DFT results

| crystal | system | theory | remark | result |
|---|---|---|---|---|
| amorphous-phase InGaZnO$_{4}$ | In atom (bonded to 5 O; 3.68 Å from the defect) at interstitial H (charge +1; as a hydroxyl; nearest metals Ga at 2.3 Å, Zn at 2.5 Å, Zn at 2.5 Å, In at 2.6 Å and Zn at 2.7 Å) | HSE06 on r²SCAN geometries | such values missed their lab check, which had only other elements; a learned potential made the glass | C_Q(¹¹⁵In) 263 MHz |
| the gas-phase dissociative ionization e⁻ + RuCpH(CO) → RuH(CO) + Cp⁺ + 2 e⁻ | - | PBE0-D3(BJ)//ωB97X-D3(BJ) | not checked against measurements | thermochemical onset at 0 K 11.90 eV |
| the aqueous conversion of [Cu(NH3)4(H2O)2]²⁺ (octahedral, doublet) to [Cu(NH3)4(H2O)]²⁺ (square pyramidal, doublet) | balanced by liquid water | r²SCAN-D4/SMD//B3LYP-D4 with no outer waters | not checked against measurements | standard Gibbs energy change (ΔG°, 25 °C) -6.9 kJ/mol |
| CH$_{3}$NH* → CH$_{3}$N* + H* on the Si/Ti-terminated C54-TiSi$_{2}$(131) surface (lattice parameters a < b < c) | - | RPBE//rev-vdW-DF2 | - | activation energy from the adsorbed reactant 1.18 eV |